First-principles data

1. Co7Ga [Fm-3m]: PBEsol+DMFT largest persistent d-electron local moment in the paramagnet 0.804 μ_B, largest instantaneous d-shell magnetic moment 1.665 μ_B
2. rhombohedral Fe$_{2}$Co$_{3}$ [R$\bar{3}$m], (0001) facet, 12.1 Å thick: PBEsol+DMFT largest persistent d-electron local moment in the paramagnet 2.400 μ_B, largest instantaneous d-shell magnetic moment 2.671 μ_B
3. trigonal CoAl$_{11}$ [P$\bar{3}$m1], neutral interstitial boron, 48-atom host supercell: PBEsol+DMFT largest persistent d-electron local moment in the paramagnet 0.353 μ_B, largest instantaneous d-shell magnetic moment 1.367 μ_B
4. trigonal Mg$_{6}$RhAg$_{2}$ [P$\bar{3}$m1]: PBEsol+DMFT largest persistent d-electron local moment in the paramagnet 0.038 μ_B, largest instantaneous d-shell magnetic moment 0.893 μ_B
5. hexagonal TaRh$_{3}$ [P6$_{3}$/mmc], (0001) facet, 11.0 Å thick: PBEsol+DMFT largest persistent d-electron local moment in the paramagnet 0.169 μ_B, largest instantaneous d-shell magnetic moment 1.272 μ_B, mass enhancement m*/m 1.177
6. orthorhombic TiVO$_{4}$ [Pmc2$_{1}$]: PBEsol+DMFT largest persistent d-electron local moment in the paramagnet 0.961 μ_B, largest instantaneous d-shell magnetic moment 1.581 μ_B
7. tetragonal MnSn$_{4}$Te$_{5}$ [I4], neutral tellurium vacancy (next to 2 Mn and 4 Sn), 30-atom host supercell: PBEsol+DMFT (remark: not the ground state) largest persistent d-electron local moment in the paramagnet 4.790 μ_B, largest instantaneous d-shell magnetic moment 4.813 μ_B
8. triclinic MgFePO$_{5}$ [P1]: PBEsol+DMFT largest persistent d-electron local moment in the paramagnet 4.703 μ_B, largest instantaneous d-shell magnetic moment 4.730 μ_B